According to r²SCAN, tetragonal Y3Co2Al5 (space group P4/mbm, #127) has an E_f of -0.49 eV/atom.

At the r²SCAN level, monoclinic La2FeSn2 (space group C2/m, #12) shows an E_f of -0.59 eV/atom.

At the r²SCAN level, tetragonal CaPt2GaAl (space group I-4m2, #119) shows an E_f of -1.00 eV/atom.

At the r²SCAN level, orthorhombic SrYAgSe2S (space group Cmcm, #63) shows an E_f of -1.79 eV/atom.

According to r2SCAN+U+rVV10, TlVCl4 (space group I41/amd) has an E_f of -1.29 eV/atom.

According to r²SCAN, orthorhombic Ca2Ag3Al5 (space group Ibam, #72) has an E_f of -0.27 eV/atom.

At the r2SCAN+rVV10 level, orthorhombic Ba2HgS5 (space group Pnma, #62) shows an E_f of -1.38 eV/atom.

According to r²SCAN, tetragonal CeCu4Al8 (space group I4/mmm, #139) has an E_f of -0.34 eV/atom.

At the r2SCAN+rVV10 level, monoclinic LiPuCl5 (space group C2/c, #15) shows an E_f of -2.07 eV/atom.

According to r²SCAN, tetragonal La2PdPt3Ga4 (space group P-4m2, #115) has an E_f of -1.05 eV/atom.

At the r²SCAN level, monoclinic SbAsO4 (space group C2/c, #15) shows an E_f of -1.36 eV/atom.

At the r²SCAN level, tetragonal Ti3Co2Ga (space group P4/mmm, #123) shows an E_f of -0.42 eV/atom.

At the r²SCAN level, orthorhombic La5AgTi2O7S5 (space group Pnma, #62) shows an E_f of -2.98 eV/atom.

According to r2SCAN+U+rVV10, triclinic Mn(PF6)2 (space group P-1, #2) has an E_f of -2.83 eV/atom.

According to r2SCAN+rVV10, rhombohedral ordered KI0.5Br0.5 (space group R-3m, #166) has an E_f of -1.83 eV/atom.

At the r2SCAN+U level, CuCo2O4 (space group R3m) shows an E_f of -1.10 eV/atom.